Computed values

DFT (LDA) run on Sn2BiTaO6 (R-3), on the lattice of Pb2BiTaO6 (remark: doubtful) finished: m_e* = 1.00 m_e
DFT-PBE run on ScAl3O6 (#6) finished: hole eff. mass (directional harmonic avg.) = 2.373 m_e